Computed values

formula, symmetry, system, functional, remark, base-10 logarithm of the solid solubility of chlorine at 100 °C in atoms per matrix atom, base-10 logarithm of the solid solubility of chlorine at 400 °C in atoms per matrix atom, base-10 logarithm of the solid solubility of chlorine at 800 °C in atoms per matrix atom
orthorhombic MoN, "Pnma, no. 62", "Cl interstitial, kick-out configuration with Cl on the N site, in equilibrium with 1 bar Cl₂, provided no compound precipitates", r2SCAN+rVV10 on rescaled r2SCAN geometries, "not checked against measurements; the defect's cell may have distorted, which slightly raises its energy; the small cell strains the interstitial, raising its energy", -82.4, -47.9, -31.8
Au, Fm-3m, "interstitial Cl, under 1 bar of Cl2, if no compound forms", DFT-r2SCAN, "not checked against measurements; the small cell strains the interstitial, raising its energy", -45.0, -26.8, -18.3